First-principles data

compound & symmetry & system & theory & remark & result \\
\hline
Y2HfRh2 & P4/mbm, no. 127 & (100)-oriented surface, film thickness 6.9 Å & r2SCAN & - & mean nearest-neighbor separation 2.707 angstrom; height difference between the highest and lowest nuclei in the film 5.905 angstrom; shortest interatomic distance 2.553 angstrom \\
TaMn3Cr2 & Cmmm, no. 65 & - & PBEsol & - & DOS within ~0.4 eV of EF 1.370 states/eV per atom; spin polarization near the Fermi level 12.41 %; mixing energy relative to TaCr5 and TaMn5 in the Cmmm structure -29.61 meV atom⁻¹ \\
ordered Cd0.875Hg0.125S0.75Se0.25 & P3m1, no. 156 & Bi_{Se} (next to 4 Cd), 1 out of 6 & r2SCAN & - & lattice constant a 4.210 angstrom; lattice constant c 27.72 angstrom; avg. dopant–NN distance (4 neighbors) 2.821 angstrom; relative change in mean atomic volume 1.100 % \\
MgCuP & P4/nmm & (001) surface, 6.1 Å film & sX-LDA & - & ionization potential (IP) 3.65 eV \\
GdAuSn & P63mc & (10-10) surface, 12.1 Å film & r2SCAN & - & specific surface energy 1.33 J/m² \\
BaAg2Al & R-3m, no. 166 & - & PBEsol & - & lowest optical-branch frequency at the BZ center (negative for an imaginary mode) 58.20 cm^-1 \\
Cu2Sb-type MnAlGe & P4/nmm & As substituting for Ge, 1 in 8 & optPBE-vdW & - & DOS within ~0.4 eV of EF 0.570 states/eV per atom; spin polarization near the Fermi level -45.80 %; net spin magnetic moment per cell 13.06 Bohr magnetons; highest spin moment of any atom 1.660 Bohr magnetons \\
BeCu2Cl4 & I-42m, no. 121 & neutral V_{Cl}, cell size N_atoms = 35 & HSE06 & - & calculated largest spacing between adjacent energy levels near the Fermi level 2.998 eV; calculated energy gap between occupied and unoccupied states 1.074 eV; net spin magnetic moment per cell 1 Bohr magnetons; highest spin moment of any atom 0.174 Bohr magnetons \\
double perovskite Ba2LiOsO6 & - & neutral Li_{Os}, 40-atom supercell, elemental reference states & MACE-MPA-0 (machine-learned potential) & - & ΔEf 6.64 eV \\
Ba2CrO3F & P4/nmm & - & PBEsol & - & lowest optical-branch frequency at the BZ center (negative for an imaginary mode) 42.27 cm^-1 \\
TiMoN & I41md & (110) surface, 4.4 Å film & PBEsol & - & specific surface energy 3.00 J/m² \\
Mg3Sn2ZnO6 & Pm & - & r²SCAN+D3(BJ) & - & lattice constant a 3.808 angstrom; cell parameter along the b axis 4.106 angstrom; lattice constant c 9.665 angstrom \\
Cd6S5Se & P-4m2, no. 115 & In_{Cd} (site 1 of 3), 1 out of 12 & HSE06 & doubtful: it includes the strain energy of another functional's geometry & ΔE_sub 1.16 eV \\
ordered SnS0.75SeTe0.25 & Pm, no. 6 & neutral V_{S} (site 1 of 3), cell size N_atoms = 24 & HISS+SOC & - & calculated largest spacing between adjacent energy levels near the Fermi level 0.343 eV; calculated energy gap between occupied and unoccupied states 0.343 eV \\
In4HgTe3 & P2/c & - & HSE06 & doubtful: it includes the strain energy of another functional's geometry & ΔEf -0.26 eV atom⁻¹ \\
SrRhO4 & C2/c, no. 15 & - & MACE-MPA-0 (machine-learned potential) & - & G_Hill 19.39 GPa; Young's modulus (Voigt–Reuss–Hill average) 52.84 GPa; ω_max(Γ) of the simulation cell 616.2 cm^-1; isotropic Poisson ratio (VRH) 0.362; aggregate compressional wave velocity VP 4.430 km s⁻¹; vt (polycrystal) 2.058 km s⁻¹ \\
Sc2NiGa & - & (110) film, ≈9-Å-thick layer with the outermost Ni substituted by Co, indices in the ordered crystal's lattice basis & HISS & - & calculated band gap 0.00 eV \\
TaCu5 & - & (101) film, ~10 Å thick ({301} of the parent tetragonal lattice), outermost Cu replaced by Ag & HSE06 & - & DOS within ~0.2 eV of EF 0.400 states/eV per atom \\
La2AlSi2 & P4/mbm, no. 127 & neutral La_{Al}, 30-atom supercell, elemental reference states & PBEsol & - & ΔEf 0.88 eV \\
La2Rh4InSn3 & P-4m2, no. 115 & neutral In_{i}, cell size N_atoms = 30 & PBEsol & - & DOS within ~0.4 eV of EF 0.602 states/eV per atom \\
CoPd & P-3m1, no. 164 & (10-10)-oriented surface, film thickness 6.8 Å & HSE06 & - & DOS within ~0.2 eV of EF 0.396 states/eV per atom; spin polarization near the Fermi level -37.74 %; highest spin moment of any atom 2.279 Bohr magnetons \\
rhombohedral KNbO3 & R3m & In substituting for Nb, 1 in 7 & WC & - & calculated largest spacing between adjacent energy levels near the Fermi level 2.218 eV; calculated energy gap between occupied and unoccupied states 0.000 eV \\
Fe2Pt2Ni3 & I4/mmm, no. 139 & - & PET-OMat-S (machine-learned potential) & without LO-TO splitting & highest-frequency Γ mode without LO–TO splitting 271 cm^-1 \\
LaTiMnB2 & F222 & - & r2SCAN & - & calculated band gap 0.00 eV \\